Calculated properties

[PET-OMat-S (machine-learned potential)] tetragonal CoPt2Sn [P4/mmm] (remark: not the ground state): Hill shear modulus = 70.30 GPa, E_Hill = 184.7 GPa, elastic stiffness c11 = 226.7 GPa, elastic stiffness c12 = 139.8 GPa, elastic stiffness c13 = 120.6 GPa, elastic stiffness c33 = 271.3 GPa
[PET-OMat-S (machine-learned potential)] tetragonal YCuBC [P4/nmm]: Hill shear modulus = 80.00 GPa, E_Hill = 201.2 GPa, elastic stiffness c11 = 239.5 GPa, elastic stiffness c12 = 90.07 GPa, elastic stiffness c13 = 86.35 GPa, elastic stiffness c33 = 241.7 GPa
[PET-MAD-S 1.6 (machine-learned potential)] monoclinic Nb2AsP [Cm]: Hill shear modulus = 94.62 GPa, E_Hill = 237.4 GPa, Poisson's ratio (Hill) = 0.254, vL (polycrystal) = 6.305 km/s, speed of sound (shear waves, polycrystal) = 3.619 km/s, θD^el = 467.6 K
[PET-MAD-S 1.6+D3(BJ) (machine-learned potential)] triclinic CsSnGaF6 [P1]: Hill shear modulus = 13.13 GPa, E_Hill = 33.23 GPa, Poisson's ratio (Hill) = 0.266, vL (polycrystal) = 3.007 km/s, speed of sound (shear waves, polycrystal) = 1.699 km/s, θD^el = 216.0 K
[PBEsol] beta-CuAlO2: Hill shear modulus = 43.52 GPa, E_Hill = 115.6 GPa, Poisson's ratio (Hill) = 0.328, vL (polycrystal) = 6.038 km/s, speed of sound (shear waves, polycrystal) = 3.054 km/s
[SevenNet-l3i5 (machine-learned potential)] tetragonal SrPtZnAl2 [I4mm]: Hill shear modulus = 20.29 GPa, E_Hill = 55.23 GPa, elastic stiffness c11 = 91.09 GPa, elastic stiffness c12 = 38.14 GPa, elastic stiffness c13 = 60.56 GPa, elastic stiffness c33 = 111.0 GPa
[PET-MAD-S 1.6 (machine-learned potential)] cubic PbWO3 [Pm-3m]: Hill shear modulus = 58.13 GPa, E_Hill = 159.4 GPa, elastic stiffness c11 = 329.9 GPa, elastic stiffness c12 = 143.2 GPa, elastic stiffness c44 = 41.91 GPa, Poisson's ratio (Hill) = 0.371
[PET-MAD-S 1.6 (machine-learned potential)] In3Ga3P4Sb2 [P3m1]: Hill shear modulus = 30.03 GPa, E_Hill = 77.13 GPa, elastic stiffness c11 = 100.8 GPa, elastic stiffness c12 = 38.01 GPa, elastic stiffness c13 = 33.92 GPa, elastic stiffness c33 = 123.8 GPa
[PET-OMAD-S (machine-learned potential)] monoclinic GaAlS2Se [Cm]: Hill shear modulus = 18.19 GPa, E_Hill = 45.58 GPa, Poisson's ratio (Hill) = 0.253, vL (polycrystal) = 3.934 km/s, speed of sound (shear waves, polycrystal) = 2.264 km/s, θD^el = 265.4 K
[PET-OMat-S (machine-learned potential)] rhombohedral Al7P5Sb2 [R3m]: Hill shear modulus = 37.50 GPa, E_Hill = 95.02 GPa, elastic stiffness c11 = 117.9 GPa, elastic stiffness c12 = 41.28 GPa, elastic stiffness c13 = 37.52 GPa, elastic stiffness c33 = 144.7 GPa
[PET-OMat-S (machine-learned potential)] rhombohedral Pb3Cd2S2Se3 [R3m]: Hill shear modulus = 20.09 GPa, E_Hill = 53.70 GPa, elastic stiffness c11 = 79.14 GPa, elastic stiffness c12 = 43.04 GPa, elastic stiffness c13 = 42.25 GPa, elastic stiffness c33 = 78.55 GPa
[MACE-MPA-0 (machine-learned potential)] trigonal CaMg2As2O8 [P-3]: Hill shear modulus = 25.75 GPa, E_Hill = 68.87 GPa, elastic stiffness c11 = 117.9 GPa, elastic stiffness c12 = 54.45 GPa, elastic stiffness c13 = 45.90 GPa, elastic stiffness c33 = 108.6 GPa